DFT results

* dried amorphous SiO2, with strained, exposed Si and 1.4 free OH per nm², reaction Si2H6 → SiH2(SiH3)* + H* (opening one of the surface's Si-O bonds), 1.45 nm² cell: HSE06-D3(BJ)//r²SCAN+rVV10 (remark: r2SCAN+rVV10 missed its lab check on barriers; a lower, reacted state exists; one patch of a glass that a learned potential made; the slab has a lower form) ETS − EIS, with the adsorbed state as initial state (IS) 0.40 eV
* Si-H/NH-terminated β-Si3N4(0001) (6.0 and 6.0 nm⁻², respectively), reaction Si-H* + SiMe3(NMe2) → Si-SiMe3* + HNMe2 (SiMe3(NMe2) = (dimethylamino)trimethylsilane), supercell area of 1.50 nm²: ωB97M-V//r²SCAN+rVV10 (remark: r2SCAN+rVV10 missed its lab check on barriers) ETS − EIS, with the adsorbed state as initial state (IS) 2.41 eV, saddle-point energy relative to the isolated reactants 1.75 eV
* amorphous HfO2 with 6.7 OH per 100 Å² of surface, reaction C4H12NOSi* + H2 → C4H13NOSi + H* at a full inhibitor layer of bis(dimethylamino)dimethylsilane (bound by SiMe2(NMe2)2 + H* → SiC4H12N* + C2H7N; 1.7 per nm²), supercell area of 1.19 nm²: HSE06-D3(BJ)//r²SCAN+rVV10 (remark: r2SCAN+rVV10 missed its lab check on layers' densities and losses; one patch of a glass that a learned potential made) ETS − EIS, with the adsorbed state as initial state (IS) 1.38 eV, saddle-point energy relative to the isolated reactants 1.29 eV, energy of the adsorbed products relative to the separated reactants 0.76 eV, overall reaction energy, separated reactants to separated products 2.46 eV, reaction energy for desorption of the gaseous product 1.70 eV
* otherwise H-covered (11-20) surface of 4H-SiC, reaction SiH3* → SiH2* + H* (decomposition of an adsorbed fragment; the group's H moves to a surface C atom that is bonded to its site) at two bonded surface atoms (Si-SiH3 and bare C), surface supercell of 1.07 nm²: RPBE//r²SCAN+rVV10 (remark: r2SCAN+rVV10 missed its lab check on barriers) activation energy Ea 1.13 eV, reverse activation energy 1.64 eV
* fluorine-covered rutile TiO2(110) slab with 5.2 atop and 5.2 bridge-site F atoms per nm², etch step *TiF2 + HCl(g) → *TiF2-Cl + H (on 1 O) (HCl splitting its H-Cl bond), reactant geometry around one Ti of the site: r(Ti-O) = 1.86, 1.90, 1.90, 2.02 Å, r(Ti-F) = 1.97, 1.97 Å, in-plane cell area 1.15 nm²: HSE06-D3(BJ)//r²SCAN+rVV10 (remark: not checked against measurements; a lower path may exist; a surface atom is also pulled from its site; sensitive to the slab's thickness; the surface is metastable, as it has a lower form) forward activation barrier starting from the adsorbed reactant 1.46 eV, ΔETS (relative to the separated reactants) 1.21 eV, reverse activation energy 0.39 eV, maximum energy climb along the reaction path, from any state to a later one 1.46 eV
* β-ZrF4(100) carrying one extra ZrF4 formula unit, ligand transfer F* + SiCl4 → Cl* + SiFCl3, which hands Cl to the added Zr atom (originally bonded to 6 F), cell area 1.54 nm²: ωB97M-V//r²SCAN+rVV10 (remark: r2SCAN+rVV10 missed its lab check on barriers) forward activation barrier starting from the adsorbed reactant 0.67 eV, ΔETS (relative to the separated reactants) 0.21 eV, reverse barrier from the adsorbed products 0.92 eV, effective barrier including desorption, defined as the largest rise from any state to a later state 0.67 eV
* organosilicate glass (SiCOH) with one methyl group to each Si (modelled as Si22C22O33H66), reaction Si-O + H2 → Si-H + H-O of one molecule with one Si-O bond, at the bond with the lowest transition state found: r²SCAN on r²SCAN+rVV10 geometries (remark: barely checked against measurements; the glass is a bond-switching model; probably about 0.2 eV too low, to judge by coupled cluster on molecules) activation barrier ΔE‡ referenced to the molecule's most stable precursor state at the bond 2.56 eV
* H-terminated Si(110) except at the reaction site, reaction SiH3CH3(g) → SiH3* + CH3* (dissociative adsorption) at two top atoms that surface each other across a trough (bare Si and bare Si), surface supercell of 1.25 nm²: HSE06-D3(BJ)//r²SCAN+rVV10 (remark: r2SCAN+rVV10 missed its lab check on barriers) surface reaction barrier from the adsorbed reactant, E_act 0.55 eV, energy of the transition state above the separated reactants 0.20 eV, reverse activation energy 2.59 eV, overall barrier height, largest energy difference between any state and a later, higher one 0.55 eV
* clean tungsten (110) surface, reaction C6H6N* + NH3 → aniline + NH2* at a full inhibitor layer of aniline (bound by aniline → C6H6N* + ½ H2; 2.0 per nm²), supercell area of 1.48 nm²: optB88-vdW//r²SCAN+rVV10 (remark: r2SCAN+rVV10 missed its lab check on layers' densities and losses; a higher saddle may lie on the way; the reference surface relaxed to a lower form) ETS − EIS, with the adsorbed state as initial state (IS) 0.64 eV, saddle-point energy relative to the isolated reactants -0.06 eV
* clean In0.5Ga0.5As(001)-c(4×4)β, reaction 2 As (top layer) → As2(g) + a dimer vacancy (desorption of a group V dimer) at the two atoms of one dimer (bare As and bare As), the dimer is the middle one of its block, 1.38 nm² cell: RPBE//r²SCAN+rVV10 (remark: not checked against measurements; for the first to leave a perfect terrace; no saddle was found; one random arrangement of the alloy) activation energy Ea 2.88 eV
* 2×1 reconstruction of the clean Si(001) surface, reaction C2H2(g) → C2H2* (addition to dangling bonds; one C atom bonds to each site) at neighbouring atoms of two dimers in one row (bare Ge and bare Ge), surface supercell of 2.36 nm²: rev-vdW-DF2//r²SCAN+rVV10 (remark: r2SCAN+rVV10 missed its lab check on barriers; a state with two lone dangling bonds may have a lower, spin-polarized form) surface reaction barrier from the adsorbed reactant, E_act 0.20 eV, energy of the transition state above the separated reactants -0.28 eV, reverse activation energy 1.25 eV
* amorphous Ta2O5 with 4.7 OH per 100 Å² of surface, reaction O-H* + hexyne → O-(hexyne·H)* (hexyne = 3-hexyne), supercell area of 1.27 nm²: rev-vdW-DF2//r²SCAN+rVV10 (remark: r2SCAN+rVV10 missed its lab check on barriers; a lower path may exist; one patch of a glass that a learned potential made; the saddle may be that of another motion; the slab has a lower form) ETS − EIS, with the adsorbed state as initial state (IS) 1.44 eV, saddle-point energy relative to the isolated reactants 0.56 eV
* amorphous InGaZnO4 with 6.9 OH per nm², reaction O-H* + MoO2Cl2 → O-MoOCl2(OH)*, 1.16 nm² cell: rev-vdW-DF2//r²SCAN+rVV10 (remark: r2SCAN+rVV10 missed its lab check on barriers; a lower path may exist; one patch of a glass that a learned potential made; the adsorbed molecule has a nearly broken bond; the slab has a lower form) ETS − EIS, with the adsorbed state as initial state (IS) 0.72 eV
* Ge(100)-p(2×2) with tilted dimers and no adsorbates, reaction Hf(NMe2)4 → Hf(NMe2)3* + NMe2* (dissociative adsorption), surface supercell of 1.28 nm²: rev-vdW-DF2//r²SCAN+rVV10 (remark: r2SCAN+rVV10 missed its lab check on barriers) surface reaction barrier from the adsorbed reactant, E_act 0.46 eV, energy of the transition state above the separated reactants -1.79 eV, reverse activation energy 0.14 eV
* AlN(0001) with θ(NH2) = 0.75 and θ(NH3) = 0.25 per top-layer Al atom, reaction N-H* + RuCpEt(CO)2 → N-Ru(C5H5)(CO)2* + C2H6 (RuCpEt(CO)2 = dicarbonyl(cyclopentadienyl)(ethyl)ruthenium), supercell area of 1.00 nm²: HSE06-D3(BJ)//r²SCAN+rVV10 (remark: r2SCAN+rVV10 missed its lab check on barriers; a lower path may exist; the polar slab has an unscreened field) ETS − EIS, with the adsorbed state as initial state (IS) 2.98 eV, saddle-point energy relative to the isolated reactants 2.32 eV
* surface-fluorinated β-Ga2O3(010), 11.6 F nm⁻², ligand transfer F* + HCOOH → HCOO* + HF, which hands HCOO to a top Ga atom (originally bonded to 3 F and 2 O), cell area 1.37 nm²: ωB97M-V//r²SCAN+rVV10 (remark: r2SCAN+rVV10 missed its lab check on barriers; a lower path may exist; the barrier may be largely the molecule's release from another site; the saddle may be that of another motion; the surface is metastable, as it has a lower form) forward activation barrier starting from the adsorbed reactant 1.28 eV, ΔETS (relative to the separated reactants) -0.36 eV, reverse barrier from the adsorbed products 1.16 eV
* BSG dielectric containing four boron atoms per 15 silicon atoms (represented by Si30B8O72), reaction B-O + NH3 → B-NH2 + H-O of one molecule with one B-O bond, one representative 1.36 Å B–O bond in a 145° B–O–Si linkage, with 3 O ligands on the attacked B and 1 B and 1 Si on the leaving O: rev-vdW-DF2 on r²SCAN+rVV10 geometries (remark: barely checked against measurements; the glass is a bond-switching model; other bonds change too; probably about 0.2 eV too low, to judge by coupled cluster on molecules; includes the molecule's move from another atom, where it may react more easily) activation barrier ΔE‡ referenced to the molecule's most stable precursor state at the bond 1.79 eV
* YF3(010), ligand transfer F* + SiHCl(CH3)2 → Cl* + SiHF(CH3)2, which hands Cl to a top Y atom (originally bonded to 8 F), 1.66 nm² cell: r²SCAN+rVV10 (remark: this method missed its lab check on barriers) forward activation barrier starting from the adsorbed reactant 0.75 eV, ΔETS (relative to the separated reactants) 0.13 eV, reverse barrier from the adsorbed products 1.18 eV, effective barrier including desorption, defined as the largest rise from any state to a later state 0.78 eV
* clean cobalt (0001) surface, reaction hexyne → C6H9* + H* (by C-H scission; hexyne = 3-hexyne), supercell area of 0.84 nm²: RPBE//r²SCAN+rVV10 (remark: r2SCAN+rVV10 missed its lab check on barriers) ETS − EIS, with the adsorbed state as initial state (IS) 0.64 eV, saddle-point energy relative to the isolated reactants -0.64 eV
* hydroxylated α-Al2O3(0001), with 15.3 bridging OH per nm², reaction O-AlMe2* + H2O2 → O-AlMe(OMe)* + H2O (oxidant's insertion; following O-H* + AlMe3 → O-AlMe2* + CH4; the grafted Al is bonded to one O and one OH of the surface), 1.37 nm² cell: HSE06-D3(BJ)//r²SCAN+rVV10 (remark: not checked against measurements) surface reaction barrier from the adsorbed reactant, E_act 0.68 eV, energy of the transition state above the separated reactants 0.00 eV, reverse barrier from the adsorbed products 4.71 eV, energetic span of the reaction path, desorption included (largest rise from any state to a later one) 0.70 eV
* bare GaAs(110), reaction SiMe3(NMe2) → SiMe3* + NMe2* (dissociative adsorption), 1.35 nm² cell: ωB97M-V//r²SCAN+rVV10 (remark: r2SCAN+rVV10 missed its lab check on barriers) surface reaction barrier from the adsorbed reactant, E_act 1.46 eV, energy of the transition state above the separated reactants 0.27 eV, reverse activation energy 0.91 eV, overall barrier height, largest energy difference between any state and a later, higher one 1.46 eV
* F-covered Re(0001) (3.8 F atoms per nm² on the terrace), etch step *ReF2 + *F → ReF3(g) (the Re is an adatom, and takes F from the terrace), cell area 1.05 nm²: RPBE//r²SCAN+rVV10 (remark: not checked against measurements) energy barrier 0.40 eV
* HfF4(100), ligand transfer F* + SiHCl(CH3)2 → Cl* + SiHF(CH3)2, which hands Cl to a top Hf atom (originally bonded to 6 F), 1.52 nm² cell: r²SCAN+rVV10 (remark: this method missed its lab check on barriers) forward activation barrier starting from the adsorbed reactant 0.85 eV, ΔETS (relative to the separated reactants) -0.17 eV, reverse barrier from the adsorbed products 0.88 eV, effective barrier including desorption, defined as the largest rise from any state to a later state 0.90 eV
* Br-covered Ru(0001) (1.0 Br atoms per nm² on the terrace), etch step *RuBr + *Br → RuBr2(g) (the Ru is an adatom, and takes Br from the terrace), cell area 1.01 nm²: rev-vdW-DF2//r²SCAN+rVV10 (remark: not checked against measurements; a higher saddle may lie on the way; its electronic state is in doubt) energy barrier 0.18 eV